compound & system & method & remark & result \\
\hline
amorphous oxide with a metal composition of In:Ga:Zn = 2:1:1 & O atom (bonded to 4 In; 2.92 Å from the defect) at an O vacancy (charge +2; the missing O was bonded to 3 In and 1 Ga; nearest metals In at 2.2 Å, In at 2.3 Å, Ga at 2.4 Å, In at 2.5 Å and In at 3.3 Å) & DFT (r2SCAN) & not checked against measurements; a learned potential made the glass; without the cell's charged background, about 0.2 eV higher per unit of positive charge; with the core hole its sign may differ & initial-state O 1s binding energy relative to the average for oxygen in the defect-free film 0.58 eV; initial-state chemical shift of the O 1s XPS binding energy from the same atom's defect-free value 0.28 eV \\
polar Pca2₁ Hf$_{0.5}$Zr$_{0.5}$O$_2$ containing Ba on 3.12% of cation sites together with compensating O-site vacancies on 1.56% of O sites & (001) film at -1% biaxial strain, one quasi-random Zr16Hf15BaO63 cell, uniform polarization reversal through the tetragonal structure & DFT (PBEsol) & the same calculation in r2SCAN+rVV10 missed its lab check; real films switch at far lower fields & theoretical intrinsic coercivity from the steepest slope of the polarization-reversal path, forward 12.3 MV/cm; E$_c$ (intrinsic, max. path slope, backward) 4.7 MV/cm \\